DFT results

## (10-10)-oriented trigonal Mg3RhCu2 surface (space group P-3m1), thickness t = 11.4 Å
r²SCAN+D3(BJ)-ATM results
remark: doubtful
density of states within about 0.2 eV of the Fermi energy: 0.354 states/eV per atom

## (100)-oriented tetragonal Hf4CN surface (space group I4_1md), thickness t = 11.3 Å
PBEsol results
density of states within about 0.2 eV of the Fermi energy: 0.673 states/eV per atom

## (100)-oriented monoclinic Ca2Cu2Sn surface (space group C2/c), thickness t = 14.1 Å
PBEsol results
density of states within about 0.2 eV of the Fermi energy: 0.438 states/eV per atom

## (101)-oriented tetragonal Rh4Pt5Zn surface (space group P4/mmm), thickness t = 10.8 Å
r²SCAN results
density of states within about 0.2 eV of the Fermi energy: 1.421 states/eV per atom

## Pd3In2Sb, (110) film, about 12 Å thick (on the ordered crystal's own axes)
r²SCAN results
density of states within about 0.2 eV of the Fermi energy: 0.427 states/eV per atom

## rhombohedral LaFeSi2 (space group R-3m)
AM05 results
density of states within about 0.2 eV of the Fermi energy: 0.780 states/eV per atom
mean magnitude of the group velocity on the Fermi surface: 3.358 10⁵ m/s

## Ba2AuSi (space group R3m), (11-20) surface, 4.4 Å film
PBEsol results
remark: doubtful
density of states within about 0.2 eV of the Fermi energy: 0.667 states/eV per atom

## Ta2Mo3S10 (space group Cm), sheet, 2 layers
r²SCAN+D3(BJ) results
density of states within about 0.2 eV of the Fermi energy: 0.308 states/eV per atom

## Y5RuAg4 (space group P4/mmm)
BEEF-vdW results
density of states within about 0.2 eV of the Fermi energy: 0.711 states/eV per atom

## vanadium(IV) oxide(R)
r²SCAN results
density of states within about 0.2 eV of the Fermi energy: 0.458 states/eV per atom
spin polarization near the Fermi level: 100 %
largest on-site spin moment: 1.118 μB

## (100)-oriented tetragonal BaNi2Ga2 surface (space group I4/mmm), thickness t = 8.3 Å
r²SCAN results
density of states within about 0.2 eV of the Fermi energy: 0.584 states/eV per atom

## (110)-oriented tetragonal CaHf4Zn5 surface (space group P4/mmm), thickness t = 9.4 Å
HSE06 results
density of states within about 0.2 eV of the Fermi energy: 0.484 states/eV per atom

## (110)-oriented tetragonal PtAuAgZn surface (space group P4mm), thickness t = 4.1 Å
r²SCAN results
remark: doubtful
density of states within about 0.2 eV of the Fermi energy: 0.488 states/eV per atom

## WCr3 (space group Fm-3m), (110) surface, 10.3 Å film
WC+SOC results
density of states within about 0.2 eV of the Fermi energy: 0.933 states/eV per atom

## (101)-oriented tetragonal TaCu surface (space group P4/nmm), thickness t = 10.4 Å
vdW-DF3-opt1 results
density of states within about 0.2 eV of the Fermi energy: 0.793 states/eV per atom

## NbVMo2 (space group Fm-3m)
WC results
density of states within about 0.2 eV of the Fermi energy: 0.678 states/eV per atom
mean magnitude of the group velocity on the Fermi surface: 6.734 10⁵ m/s